{"compound": "α-cristobalite SiO2(101) with a single-silanol density of 4.9 nm⁻²", "system": "reaction O-AlMe2* + OH → O-AlMe(OH)* + Me (ligand's substitution by a radical; following O-H* + AlMe3 → O-AlMe2* + CH4; the grafted Al is bonded to one O and one OH of the surface), in-plane supercell area of 1.63 nm²", "method": "r²SCAN+rVV10", "saddle-point distance R(Al···O) of the bond formed in the reaction [Å]": 1.74, "saddle-point distance R(Al···C) of the bond broken in the reaction [Å]": 2.37}
{"compound": "rutile SnO2", "space_group": "P4_2/mnm", "system": "magnesium incorporated on the tin sublattice, charge -1, spin 1/2, about Cs symmetry, nucleus: Sn with 6 O at 2.02 to 2.09 Å, 4.78 Å from the atom with the most spin, mean of 2 alike", "method": "PBEsol on HSE06 geometries", "remark": "the isotropic part lacks core polarization", "Fermi contact term of the ¹¹⁹Sn hyperfine interaction [MHz]": 37.1, "¹¹⁹Sn dipolar hyperfine coupling T (A∥ = a_iso + 2T) [MHz]": -0.33}